With GGA-PBE, we obtain for wurtzite MgTe (+1.6% strain applied along the [0001] axis) a mean transverse strain of -0.457 %.

With GGA-PBEsol, we obtain for Sc₃BiO₆ (space group R3) (+0.5% strain applied along the [0001] axis) a mean transverse strain of -0.121 %.

Calculations on Mo2SeTe3 (space group P3m1) (+1% uniaxial strain along [11-20]) with rev-vdW-DF2 yield a mean transverse strain of -0.209 %.

Calculations on In₂GaAlO₆ (space group P6̄m2) (+2% strain applied along the [0001] axis) with GGA-PBE yield a mean transverse strain of -0.555 %.

With GGA-PBEsol, we obtain for B11 TiAg (space group P4/nmm) (+1.5% uniaxial strain along [001]) a mean transverse strain of -0.575 %.

With GGA-PBE, we obtain for Pb₂SnHfO₆ (space group R3m) (-4.5% strain applied along the [112̄0] axis) a mean transverse strain of 1.440 %.

Calculations on CoNi₃ (space group I4/mmm) (+1% strain applied along the [001] axis) with GGA-PBEsol yield a mean transverse strain of -0.349 %.

Calculations on W₄Se₅Te₃ (space group P3m1) (-1.5% strain applied along the [11̄00] axis) with PBE+D3(BJ) yield a mean transverse strain of 0.258 %.

With GGA-PBEsol, we obtain for In6AlP4As3 (space group R3m) (+1% uniaxial strain along [0001]) a mean transverse strain of -0.231 %.

With GGA-PBEsol, we obtain for α-rhombohedral B (+3% strain applied along the [11̄00] axis) a mean transverse strain of -0.370 %.

Calculations on TiO₂ (space group P3₁21) (-1.5% strain applied along the [0001] axis) with GGA-PBE yield a mean transverse strain of 0.643 %.

Calculations on HfTi₄N₅ (space group R3̄m) (-1.5% strain applied along the [112̄0] axis) with GGA-PBE yield a mean transverse strain of 0.366 %.